CuBC4N4 (copper(I) tetracyanoborate) in P-43m, no. 215, -4.5% uniaxial strain along [001], other dimensions held by r2SCAN -> lowest optical phonon at the zone centre (negative if imaginary) 32.43 cm⁻¹, mean electronic relative permittivity 3.229, long-wavelength refractive index (mean over directions) 1.797, birefringence (extraordinary less ordinary index) -0.035
Zn2SiO4 (zinc silicate) in I-42d, no. 122 by PBEsol -> lowest optical phonon at the zone centre (negative if imaginary) 101.2 cm⁻¹
Mg2Ti2Pd in I4/mmm, no. 139 by HISS -> lowest optical phonon at the zone centre (negative if imaginary) 83.01 cm⁻¹
PdSi (palladium monosilicide) in P4/nmm, no. 129 by HSEsol+SOC -> lowest optical phonon at the zone centre (negative if imaginary) 145.2 cm⁻¹
KMgBO3 in C2/c, no. 15 by SevenNet-0 (machine-learned potential) -> lowest optical phonon at the zone centre (negative if imaginary) 84.88 cm⁻¹
Cd3HgS2Te2 in P3m1, no. 156 by r2SCAN -> lowest optical phonon at the zone centre (negative if imaginary) 17.35 cm⁻¹
Cu2InGa in P4/mmm, on the lattice of Ir2InGa by MACE-MPA-0 (machine-learned potential) -> lowest optical phonon at the zone centre (negative if imaginary) 62.99 cm⁻¹
wurtzite CdS in P63mc by PBEsol -> lowest optical phonon at the zone centre (negative if imaginary) 41.82 cm⁻¹